Simulation summary

According to r²SCAN+rVV10 with HSE06 band edges, C2/m CuAl(001) on R3m InSe(0001) (remark: this method failed a lab check: a barrier's change between two metals on one substrate) has a barrier height Φ_Bn of -0.19 eV and a barrier height Φ_Bp of 1.31 eV.
At the r²SCAN+rVV10 with HSE06 band edges level, the SiC (110) (zinc blende structure)–NiAl (110) interface shows a barrier height Φ_Bn of 0.63 eV.
At the r2SCAN meta-GGA level, NiSi on InP(001) shows an interfacial energy of 1.12 J/m^2.
At the r²SCAN+rVV10 level, Pm-3m ZrIr3(100) on C2/m Ni3Sn4(001) shows a work of separation of 4.65 J/m^2, a shortest nearest-neighbor distance across the interface of 2.61 angstrom and a contact potential difference Φ(ZrIr3) − Φ(Ni3Sn4) of 0.74 eV.
According to r2SCAN meta-GGA, CdCr/a-Al2O3 (remark: a learned potential made the glass; this method failed a lab check: effective work function on HfO₂) has an eWF of 3.930 eV.
At the r²SCAN+rVV10 level, I4/mmm Y2BiO2(001) on Pnma Ni3B(010) shows a work of separation of 3.12 J/m^2, a shortest nearest-neighbor distance across the interface of 2.56 angstrom and a contact potential difference Φ(Y2BiO2) − Φ(Ni3B) of -0.91 eV.
According to r2SCAN meta-GGA, GaPt/a-ZrO2 (remark: a learned potential made the glass; this method failed a lab check: effective work function on HfO₂) has an eWF of 4.228 eV.
At the r²SCAN+rVV10 level, the KCl (001) (rock salt structure)–Rh (111) interface (remark: this method failed a lab check: a work of adhesion's change between two substrates) shows a work of separation of 0.52 J/m^2, an interfacial work of adhesion (bounded above by 2γ of the metal) of 0.52 J/m^2 and a Young–Dupré contact angle of 143 deg.
At the r²SCAN+rVV10 with HSE06 band edges level, F-43m BeSe (110) on top of Pm-3m RbGeI3 (110) shows a valence band discontinuity ΔE_v (positive if higher in BeSe) of -1.29 eV and a conduction band discontinuity ΔE_c (positive if higher in BeSe) of 1.68 eV.
At the dielectric-dependent PBE0 level, an a-Sc0.9Al0.1O1.5 gate dielectric on 1L-WSe2 (remark: a learned potential made the glass; this method failed its lab check) shows a calculated energy gap of the insulator of 5.960 eV.
According to r²SCAN+rVV10, Pm-3m HfIr3(100) on I4/mmm Mn3Ga(001) has a work of separation of 6.15 J/m^2, a shortest nearest-neighbor distance across the interface of 2.61 angstrom and a contact potential difference Φ(HfIr3) − Φ(Mn3Ga) of 0.93 eV.
According to r²SCAN with HSE06 band edges, TiGa3/SiGe (110) (remark: this method failed its lab check) has a barrier height Φ_Bn of 0.73 eV and a barrier height Φ_Bp of 0.31 eV.
According to r²SCAN+rVV10, a P-3m1 HfS2 (0001)/Fdd2 Ba3P4 (010) stack has a work of separation of 0.59 J/m^2, a shortest nearest-neighbor distance across the interface of 3.07 angstrom and an interface dipole potential step ΔV of 2.20 eV.
According to r²SCAN+rVV10 with HSE06 band edges, a bilayer with WSTe on top of W0.5Mo0.5S2 has a conduction band discontinuity ΔE_c (positive if higher in WSTe) of 0.988 eV.
According to r²SCAN+rVV10, a R-3m GeSb2Te4 (0001)/P6_3/mmc WS2 (0001) stack has a work of separation of 0.28 J/m^2, a shortest nearest-neighbor distance across the interface of 3.49 angstrom and an interface dipole potential step ΔV of -0.08 eV.
According to r²SCAN+rVV10, F-43m BP (111)A on top of F-43m SiC (111)B, lattice match 3 (remark: not checked against measurements) has a valence band discontinuity ΔE_v (positive if higher in BP) of 1.63 eV and a conduction band discontinuity ΔE_c (positive if higher in BP) of 1.31 eV.
At the r2SCAN meta-GGA level, AlSi/a-HfSiO4 (remark: a learned potential made the glass; this method failed a lab check: effective work function on HfO₂) shows an eWF of 3.911 eV.
At the r²SCAN+rVV10 with dielectric-dependent hybrid r²SCAN band edges level, I-42d AgInS2 (103) on top of I-42d CuInSe2 (103), lattice match 3 (remark: not checked against measurements) shows a valence band discontinuity ΔE_v (positive if higher in AgInS2) of -0.73 eV and a conduction band discontinuity ΔE_c (positive if higher in AgInS2) of 0.25 eV.
At the r²SCAN+rVV10 with HSE06 band edges level, F-43m ZnSe (110) on top of I-42d ZnSnP2 (110) (remark: not checked against measurements) shows a valence band discontinuity ΔE_v (positive if higher in ZnSe) of -0.53 eV and a conduction band discontinuity ΔE_c (positive if higher in ZnSe) of 0.09 eV.
At the r²SCAN+rVV10 level, the MgB2 (10−11) (aluminium diboride structure)–TiAl (101) interface (remark: this method failed its lab check) shows a work of separation of 3.31 J/m^2, an interfacial work of adhesion (bounded above by 2γ of the metal) of 3.31 J/m^2 and a Young–Dupré contact angle of 52 deg.
At the r2SCAN meta-GGA level, IrGa on ZnO(0001) shows an interfacial energy of 1.17 J/m^2.
According to r²SCAN+rVV10 with HSE06 band edges, Pmc2_1 AlGaN2 (100) [wurtzite (11-20)] on top of F-43m BN (110) has a valence band discontinuity ΔE_v (positive if higher in AlGaN2) of 0.27 eV and a conduction band discontinuity ΔE_c (positive if higher in AlGaN2) of -1.13 eV.
At the r²SCAN+rVV10 with HSE06 band edges level, Immm V3B4 (001) on a P-4m2 AlInAs2 (001) [zincblende (100)] substrate (remark: this method failed a lab check: a barrier's change between two metals on one substrate) shows a barrier height Φ_Bn of 0.58 eV and a barrier height Φ_Bp of 0.81 eV.
At the r²SCAN with hybrid band edges level, amorphous Sr0.9Mg0.1O1 on GaN (remark: a learned potential made the glass) shows a valence-edge offset (hole barrier) of 0.228 eV.